First-principles data

[SevenNet-l3i5 (machine-learned potential)] SnGe2Si (Pmm2): volume = 25.4 A^3/atom
[HISS] BaCaBeSb2 (Cmc2_1, No. 36), biaxial ε_∥ = +0.8%, (100) plane: volume = 30.3 A^3/atom